Simulation summary

Compound  Symmetry  Case  Method  Remark  Defect formation energy ΔHD,q (q = +2, EF = EV) [eV]  Defect formation energy ΔHD,q (q = 0, EF = EV) [eV]
Ca5Ga6O14  Cmc21  interstitial Ca, in the growth that favours it most  r²SCAN with HSE06 band edges  further charges may be stable  -4.61  3.87